First-principles data

We ran r2SCAN on the (100) face of Ba4YCo3O12 [C2/m, No. 12] (outermost layer O, subsurface Ba) and found that its surface formation energy is 0.90 J/m².
We ran HSE06 on the (010) surface of Gd2SiO5 [P21/c] (ending in O over GdO, from the bulk band edges) and found that its ionization potential (IP) is 7.53 eV.
We ran r2SCAN with HSE06 band edges on In vacancy in ScIn(BO3)2 [R-3] (in the growth that favours it most) (remark: further charges may be stable) and found that its defect formation energy at mid-gap is 2.90 eV.
When O_As in In2AlAs3 [I-4m2, No. 119] (site 4f at 0 0.5 0.57, in the growth that favours it most) is calculated with r2SCAN+rVV10 with HSE06 band edges, the defect formation energy at mid-gap is 2.92 eV.